Simulation summary

diamond-cubic germanium, chromium at a substitutional site (Cr_Ge), at the measured lattice, charge -1, spin 3/2, about C3v symmetry, nucleus: Ge with 4 Ge at 2.43 to 2.46 Å, 3.96 Å from the atom with the most spin, mean of 3 alike
functional: r²SCAN on HSE06 geometries
remark: may be spin-contaminated; sensitive to the k-mesh; rough, as it's sensitive to the k-mesh; the isotropic part lacks core polarization
⁷³Ge Fermi contact hyperfine interaction: -2.97 MHz
anisotropic ⁷³Ge hyperfine coupling constant b (A∥ = a + 2b): 0.11 MHz